Computed values

A defect pair of N replacing O and Zn replacing Cu in Cu$_2$O (red copper oxide) [Pn$\bar{3}$m] (charge 0) was studied in r2SCAN meta-GGA (remark: such values missed their lab check, which had only other elements), where its initial-state Cu 2p BE shift vs. the perfect crystal (avg. of 3 atoms, 2.3 Å from defect center) equals 0.03 eV, its initial-state Cu 2p BE shift vs. the perfect crystal (avg. of 6 atoms, 3.2 Å from defect center) equals 0.11 eV, its initial-state ΔE$_B$(Cu 2p) w.r.t. perfect crystal (avg. of 2 atoms at r = 3.8 Å from defect center, lower-valued of 2 site types at this r) equals -0.13 eV, its mean Cu 2p BE shift vs. defect-free bulk in the initial-state approximation (3 atoms 3.8 Å from the defect centre, higher-valued of 2 groups at this distance) equals 0.09 eV and its initial-state Cu 2p BE shift vs. the perfect crystal (avg. of 3 atoms, 4.3 Å from defect center) equals -0.14 eV.